First-principles data

optB88-vdW predicts that ordered Sc0.4Ga0.6N (Imm2, No. 44) has a reciprocal of the direction-averaged inverse hole effective mass of 0.766 mₑ.